{"compound": "monoclinic Ag2SiSe3", "space_group": "C2/c, No. 15", "system": "on the lattice of Ag2SiS3", "method": "HISS", "calculated smallest direct gap [eV]": 0.950}